hafnia (HfO2) in Pca2_1, Sc_Hf–N_O complex, charge +1, spin 1/2, on the O site with 3 Hf at a mean 2.10 Å, about C1 symmetry, nucleus: Hf with 6 O at 2.04 to 2.21 Å and 1 N at 2.19 Å, 2.19 Å from the atom with the most spin; r2SCAN on HSE06 geometries (remark: the electron may be partly the host's own); Voronoi atomic spin population ρ -0.009 electrons
IGZO (InGaZnO4) in P2/m, point defect Re_Ga, Ga and Zn ordered in rows, charge +2, spin 1, about Cs symmetry, nucleus: Re with 5 O at 1.81 to 2.10 Å, part of the defect and with the most spin; r2SCAN on HSE06 geometries; Voronoi atomic spin population ρ 1.387 electrons
silicon-I, Se_Si–Au_Si complex, charge 0, spin 1/2, about Cs symmetry, nucleus: Si with 4 Si at 2.32 to 2.36 Å, 3.84 Å from the atom with the most spin, mean of 2 alike; r2SCAN on HSE06 geometries (remark: sensitive to the k-mesh); Voronoi atomic spin population ρ 0.020 electrons
wurtzite GaN in P63mc, As on N's site next to Be on Ga's site, charge 0, spin 1/2, about Cs symmetry, nucleus: N with 1 Be at 1.73 Å and 3 Ga at 1.94 to 1.98 Å, 3.02 Å from the atom with the most spin; r2SCAN on HSE06 geometries; Voronoi atomic spin population ρ 0.074 electrons
hexagonal La2O3 in P-3m1, Al on La's site next to interstitial O, charge +1, spin 1/2, about C1 symmetry, nucleus: La with 7 O at 2.34 to 2.82 Å, 5.02 Å from the atom with the most spin; r2SCAN on HSE06 geometries; Voronoi atomic spin population ρ 0.002 electrons
4H-silicon carbide, P_Si–P_C complex, 4H polytype, charge +1, spin 1/2, on the hexagonal site of C and the quasi-cubic site of Si, about Cs symmetry, nucleus: P with 3 C at 1.79 to 1.80 Å and 1 P at 2.20 Å, part of the defect and with the most spin; PBEsol on HSE06 geometries (remark: this charge is never the stable one); Voronoi atomic spin population ρ 0.214 electrons
α-aluminum oxide, Mg_Al–Ga_Al complex, charge +1, spin 1, about C1 symmetry, nucleus: O with 3 Al at 1.83 to 1.92 Å and 1 Mg at 1.96 Å, 4.24 Å from the atom with the most spin; r2SCAN on HSE06 geometries; Voronoi atomic spin population ρ 0.102 electrons
alpha-quartz silicon dioxide in P3_221, Zr_Si–P_Si complex, charge 0, spin 1/2, about C1 symmetry, nucleus: Si with 4 O at 1.61 to 1.63 Å, 3.02 Å from the atom with the most spin; HSE06 (remark: this charge is never the stable one); Voronoi atomic spin population ρ 0.012 electrons; local s-channel spin population (PAW-sphere projection) 0.003 electrons; l = 1 component of the spin population in the atom's PAW sphere 0.006 electrons; integrated d spin density inside the atomic PAW sphere 0.004 electrons